Within GGA-PBEsol, the (11-20) surface plane of PtAgCu5Al [R3m] (8.3 Å film) is found to have an electronic density of states near the Fermi level (within about 0.2 eV) of 0.414 states/eV per atom. The (010) surface of Ca2PdCuAl4 [Amm2] (8.3 Å film) was studied in HSE, where its electronic density of states near the Fermi level (within about 0.2 eV) equals 0.448 states/eV per atom. The (110) surface plane of Co2ZnSi [P4/mmm] (15.2 Å film) was studied in r²SCAN, where its electronic density of states near the Fermi level (within about 0.2 eV) equals 0.620 states/eV per atom. Within LDA, Zr3Pt2AuAl3 [P-62m] is found to have an electronic density of states near the Fermi level (within about 0.2 eV) of 0.528 states/eV per atom. Within r2SCAN+SOC, the (110) surface plane of Ir4CuAl5 [P4/mmm] (4.2 Å film) is found to have an electronic density of states near the Fermi level (within about 0.2 eV) of 0.558 states/eV per atom. Within LDA, the (101) surface plane of BaAl2Si2 [I4/mmm] (12.0 Å film) is found to have an electronic density of states near the Fermi level (within about 0.2 eV) of 0.364 states/eV per atom. Within BEEF-vdW, the (110) surface plane of V5WRu4 [P4/mmm] (4.2 Å film) (remark: doubtful) is found to have an electronic density of states near the Fermi level (within about 0.2 eV) of 1.092 states/eV per atom. Within HSE, the (010) surface of HfZr2TiN4 [C2/m] (6.3 Å film) is found to have an electronic density of states near the Fermi level (within about 0.2 eV) of 0.354 states/eV per atom. Within GGA-PBEsol, a (010)-oriented film of Ti4Fe2As3 (about 11 Å thick ({10-10} on the underlying hexagonal axes), with Zr for the outermost Ti) is found to have an electronic density of states near the Fermi level (within about 0.2 eV) of 0.868 states/eV per atom, a spin polarization around the Fermi energy of -24.91 % and a largest single-site spin moment (m_max) of 2.152 Bohr magnetons. Within MS-B86bl, the (110) surface plane of MgScRhPt [F-43m] (6.7 Å film) is found to have an electronic density of states near the Fermi level (within about 0.2 eV) of 0.439 states/eV per atom. The (110) surface of Ti4IrCu [P4/mmm] (4.2 Å film) was studied in MGGAC, where its electronic density of states near the Fermi level (within about 0.2 eV) equals 1.249 states/eV per atom. The (001) surface plane of Nb2W [I4/mmm] (9.7 Å film) was studied in r2SCAN+SOC, where its electronic density of states near the Fermi level (within about 0.2 eV) equals 1.198 states/eV per atom. Within GAM, the (100) surface of LaCoIrGe2 [I-4m2] (6.1 Å film) is found to have an electronic density of states near the Fermi level (within about 0.2 eV) of 0.699 states/eV per atom. Within HSE, the (11-20) surface plane of BaCu [R-3m] (6.6 Å film) is found to have an electronic density of states near the Fermi level (within about 0.2 eV) of 0.573 states/eV per atom. Within r²SCAN, the (110) surface plane of YHfIr2 [P4/mmm] (6.8 Å film) is found to have an electronic density of states near the Fermi level (within about 0.2 eV) of 0.523 states/eV per atom. Within r²SCAN, the (100) surface of Ru4Ir5 [I4/mmm] (8.1 Å film) is found to have an electronic density of states near the Fermi level (within about 0.2 eV) of 1.173 states/eV per atom.